Calculated properties

| Compound | Case | Method | Remark | Bader charge on the reacting Rh atom in the transition state [e] | Bader charge on the reacting C atom in the transition state [e] | Bader charge on the reacting H atom in the transition state [e] |
|---|---|---|---|---|---|---|
| clean rhodium (111) surface | reaction Ru(tmm)(CO)3 → C7H5O3Ru* + H* (by C-H scission; Ru(tmm)(CO)3 = tricarbonyl(trimethylenemethane)ruthenium) at a full inhibitor layer of aniline (bound by aniline → C6H6N* + ½ H2; 3.0 per nm²), less one molecule per cell,, A = 0.99 nm² per cell | r²SCAN+rVV10 | r2SCAN+rVV10's magnetism here may be an artefact | 0.06 | -0.27 | 0.01 |